Computed values

OH-terminated amorphous MoO3 (4.1 groups/nm², a model for natively oxidized Mo) relative to OH-terminated amorphous SiO2 (4.1 groups/nm²), initial uptake of MoOF4 with no inhibitor, under 10 Pa of precursor by transition-state theory on rev-vdW-DF2//r²SCAN+rVV10 (no better than guessing on published processes) (remark: this method missed its lab check on sticking probabilities; first steps on ideal surfaces, not a film's selectivity; one patch of a glass that a learned potential made; the slab has a lower form; this approach missed its lab check on selectivity; uptake on oxidised Mo is rough) → decades of uptake selectivity, oxidised Mo over SiO2, at 250 °C -2.8, decades of uptake selectivity, oxidised Mo over SiO2, at 400 °C -1.7, decades of uptake selectivity, oxidised Mo over SiO2, at 550 °C -1.1